DFT results

When a free-standing 2D crystal of SnBiSbTe4 (R3m) (layer count 2) is calculated with DFT-r2SCAN, the calculated Eg (direct) is 0.581 eV.